PBEsol gives HInSe₂ in R3m a formation energy of -0.3 eV per atom.
r2SCAN gives Zn₄Ca₃BaGe₄ in C2/m a formation energy of -0.6 eV per atom.
r2SCAN gives Hg4SSeTe2 in R3m a formation energy of -0.2 eV per atom.
PBEsol gives Al₃InPAs₃ in P3m1 a formation energy of -0.4 eV per atom.
r2SCAN predicts that GaZn₂Cu₄Mg in P4/mmm has a formation energy of -0.1 eV per atom.
LDA predicts that Ba2Pd3Ga in Pmm2 (remark: doubtful: it includes the strain energy of another functional's geometry) has a formation energy of -0.5 eV per atom.
SevenNet-l3i5 (machine-learned potential) gives NbZnF₆ in P312 a formation energy of -2.7 eV per atom.
r2SCAN gives Al₂GaBAs₄ in P3m1 a formation energy of -0.3 eV per atom.
r²SCAN+rVV10 gives Pt₂ZrSe₄Te₂ in P3̄m1 a formation energy of -0.8 eV per atom.
LDA gives VW2NbSi4 in Pmm2 (remark: doubtful: it includes the strain energy of another functional's geometry) a formation energy of -0.2 eV per atom.
MS0 gives HfNa₂K₂Te₄ in C222 a formation energy of -1.0 eV per atom.
PBEsol predicts that delafossite palladium cobaltate has a formation energy of -0.9 eV per atom.
WC gives NbTi₃ in Amm2 (remark: doubtful: it includes the strain energy of another functional's geometry) a formation energy of 0.1 eV per atom.
HSE06 gives PtZnO₃ in R3c a formation energy of -0.9 eV per atom.
MS-PBEl gives HfVGe2 in Imm2 (remark: doubtful: the cell isn't fully relaxed) a formation energy of -0.2 eV per atom.
HSE06 predicts that MgZrIrCu in F-43m has a formation energy of -0.5 eV per atom.
r²SCAN+SOC gives Cd2ZnSSe2 in Imm2 a formation energy of -0.8 eV per atom.
MACE-MPA-0 (machine-learned potential) predicts that ZnIrBa₂N in P4/mmm has a formation energy of -0.3 eV per atom.
PET-OMAD-S (machine-learned potential) gives Al₅N₂As₂Sb in R3m a formation energy of -0.3 eV per atom.
HSE06 predicts that SiGe in I2₁2₁2₁ (remark: doubtful: it includes the strain energy of another functional's geometry) has a formation energy of 0.0 eV per atom.
HSE06+D3(BJ) gives In2SeS in P2/m a formation energy of -0.6 eV per atom.
r2SCAN gives InSc₃Hf₅ in Fmm2 a formation energy of 0.0 eV per atom.
r²SCAN-L predicts that W₆SiAs in Pm3̄ has a formation energy of 0.2 eV per atom.
mBEEF gives ZrHfSr₂O₆ in I4/m a formation energy of -3.6 eV per atom.